Calculated properties

At the r2SCAN level, Mg2IrPt (space group P4/mmm) shows a g(EF) of 0.34 per eV per atom. According to r2SCAN, MgSc2S3 (space group Pnma) has a g(EF) of 0.36 per eV per atom. At the r2SCAN level, RbCuTiSe2S (space group Cmcm) shows a g(EF) of 0.090 per eV per atom. According to r2SCAN, MnGa2 (space group P4/mmm) has a g(EF) of 0.50 per eV per atom.